DFT results

## La7GdO12 (space group #24)
r²SCAN shifted to the HSE06 gap results
onset of direct absorption at 1 per μm: 5.26 eV
calculated onset above band gap: 0.26 eV
onset of direct absorption at 10 per μm: 5.70 eV
direct absorption at 589 nm: 0.00 per μm
efficiency of an ideal solar cell 0.5 μm thick by direct absorption: 0.0 %